- gas-phase reaction Al(N(CH3)2)2(MeCp) → Al(N(CH3)2)(MeCp) + N(CH3)2: r²SCAN-D4//PBE0-D3(BJ) (remark: not checked against measurements) Δ_rH(298 K) 321.5 kJ/mol
- gas-phase reaction InMe2Cl + NH3 → InMe2(NH2) + HCl: r²SCAN-D4//PBE0-D3(BJ) (remark: not checked against measurements) ΔH_rxn at 298 K 122.3 kJ/mol
- metathesis reaction ZrF4 + Al(CH3)2Cl → ZrClF3 + Al(CH3)2F in the gas phase: r²SCAN-D4//ωB97X-D3(BJ) (remark: not checked against measurements) Δ_rH(298 K) -0.3 kJ/mol
- gas-phase reaction HfCpCl3 + Si(OH)(OSiH3)3 → Hf(OSi(OSiH3)3)CpCl2 + HCl, second reactant: a molecular model of a lone silanol; surface modeled: silica: ωB97M-V//ωB97X-D3(BJ) (remark: not checked against measurements) Δ_rH(298 K) -11.8 kJ/mol, Gibbs free energy change for the reaction at 100 °C and 1 bar 12.3 kJ/mol, Gibbs free energy change for the reaction at 200 °C and 1 bar 19.6 kJ/mol, Gibbs free energy change for the reaction at 300 °C and 1 bar 26.9 kJ/mol, Gibbs free energy change for the reaction at 400 °C and 1 bar 34.3 kJ/mol
- gas-phase conversion of RhCl3 to Rh(SiH3)Cl2 via silylation by Si2H6 with release of SiH3Cl: PW6B95-D3(BJ)//ωB97X-D3(BJ) (remark: not checked against measurements; a ground state's spin is unsure) Δ_rH(298 K) -178.0 kJ/mol
- gas-phase abstraction Ru(chd)(CO)3 + H → Ru(cyclo[CH2CHCHCHCHCH])(CO)3 + H2, chd: 1,3-cyclohexadiene: r²SCAN-D4//ωB97X-D3(BJ) (remark: the same calculation in ωB97M-V missed its lab check on transition metals' reaction enthalpies) Δ_rH(298 K) -83.6 kJ/mol
- gas-phase reaction Al(CH3CH(CH2)CH3)2(CH3) → Al(CH3CH(CH2)CH3)(CH3CHCH2)(CH3) + CH3: RPBE//PBE0-D3(BJ) (remark: not checked against measurements) Δ_rH(298 K) 265.5 kJ/mol
- the gas-phase reaction Ru(EtCp)(dmpd) + C6H5OH → Ru(OC6H5)(EtCp) + Hdmpd, second reactant: a molecular model of a phenolic hydroxyl; surface modeled: an oxidised carbon mask, or a resist; Hdmpd: 2,4-dimethyl-1,3-pentadiene, dmpd: 2,4-dimethylpentadienyl: ωB97M-V//ωB97X-D3(BJ) (remark: not checked against measurements; the new group bends back onto the metal, which a surface may not allow) Δ_rH(298 K) 141.0 kJ/mol, Gibbs free energy change for the reaction at 100 °C and 1 bar 126.8 kJ/mol, Gibbs free energy change for the reaction at 200 °C and 1 bar 123.7 kJ/mol, Gibbs free energy change for the reaction at 300 °C and 1 bar 120.7 kJ/mol, Gibbs free energy change for the reaction at 400 °C and 1 bar 117.9 kJ/mol
- protonolysis reaction HfCl4(g) + CH3OH(g) → Hf(CH3O)Cl3(g) + HCl(g): CCSD(T)//ωB97X-D3(BJ) (remark: the same calculation in ωB97M-V missed its lab check on transition metals' reaction enthalpies) Δ_rH(298 K) -9.2 kJ/mol
- gas-phase reaction MoO2Br2 → MoOBr2 + O: optB88-vdW//PBE0-D3(BJ) (remark: not checked against measurements) Δ_rH(298 K) 661.6 kJ/mol
- gas-phase reaction V(NEt2)4 + H2O → V(NEt2)3(OH) + HNEt2: ωB97M-V//PBE0-D3(BJ) (remark: not checked against measurements) ΔH_rxn at 298 K -34.4 kJ/mol, Gibbs free energy change of the reaction at 298 K and 1 bar -48 kJ/mol, Gibbs free energy change of the reaction at 500 K and 1 bar -59 kJ/mol, Gibbs free energy change of the reaction at 700 K and 1 bar -70 kJ/mol
- gas-phase addition Mo((CH3)3CN)2(N(CH3)2)2 + H2 → MoH((CH3)3CNH)((CH3)3CN)(N(CH3)2)2: PW6B95-D3(BJ)//ωB97X-D3(BJ) (remark: not checked against measurements) Δ_rH(298 K) 29.8 kJ/mol
- metathesis reaction MoO2Cl2 + SiH2Cl2 → MoH(O)2Cl + SiHCl3 in the gas phase: PW6B95-D3(BJ)//ωB97X-D3(BJ) (remark: not checked against measurements) Δ_rH(298 K) 36.5 kJ/mol
- gas-phase reaction of Ru(CH2CHCH2)2 with SiH2Cl2 giving the oxidative-addition product RuH(CH2CHCH2)2(SiHCl2): PBE0-D3(BJ)//ωB97X-D3(BJ) (remark: the same calculation in ωB97M-V missed its lab check on transition metals' reaction enthalpies) Δ_rH(298 K) -188.4 kJ/mol
- the gas-phase reaction Al(CH3)2I → Al(CH3)I + CH3: PBE0-D3(BJ) (remark: not checked against measurements) Δ_rH(298 K) 326.5 kJ/mol, entropy of reaction at 298 K and 1 bar 152 J/(mol K)
- gas-phase reaction CoCp(CO)2 → CoCp(CO) + CO: PBE0-D3(BJ) (remark: the same calculation in ωB97M-V missed its lab check) Δ_rH(298 K) 135.3 kJ/mol, entropy of reaction at 298 K and 1 bar 164 J/(mol K)